Y₂IrCu in P2₁/m / DFT-r2SCAN / lowest plasmon excitation energy: 12.66 eV / hyperbolic spectral bandwidth Δ(ħω): 0.00 eV
C14 Laves phase YRe₂ / DFT-r2SCAN / lowest plasmon excitation energy: 9.78 eV / hyperbolic spectral bandwidth Δ(ħω): 0.00 eV
Ca₂Ni₇P₄ in Pmn2₁ / DFT-r2SCAN / lowest plasmon excitation energy: 17.93 eV / hyperbolic spectral bandwidth Δ(ħω): 0.00 eV
CsCl-type CoGa / DFT-r2SCAN / lowest plasmon excitation energy: 18.52 eV
CeZn5 in P6/mmm / DFT-r2SCAN / lowest plasmon excitation energy: 11.65 eV
CaBi₂ in Cmcm / r2SCAN+rVV10 / lowest plasmon excitation energy: 12.81 eV
Ni5Sb2 in C2/m / DFT-r2SCAN / lowest plasmon excitation energy: 17.03 eV
YNi₆Si₄ in P6̄m2 / DFT-r2SCAN / lowest plasmon excitation energy: 18.37 eV / hyperbolic spectral bandwidth Δ(ħω): 0.00 eV
DyRu₃B₂ in P6/mmm / DFT-r2SCAN / lowest plasmon excitation energy: 16.98 eV
Sc₃Ni₄Si₄ in Immm / DFT-r2SCAN / lowest plasmon excitation energy: 17.48 eV / hyperbolic spectral bandwidth Δ(ħω): 0.00 eV
Nb4GaC3 in P63/mmc / DFT-r2SCAN / lowest plasmon excitation energy: 18.10 eV / hyperbolic spectral bandwidth Δ(ħω): 0.00 eV
CuRh₂Se₄ in Fd3̄m / DFT-r2SCAN / lowest plasmon excitation energy: 20.13 eV